First-principles data

GGA-PBEsol gives YCu3P2 (P-3m1) a formation energy of -0.63 eV per atom.

PET-OMAD-S (machine-learned potential) predicts that Ba3Au4Cu2 (C2/m) has a formation energy of -0.45 eV per atom.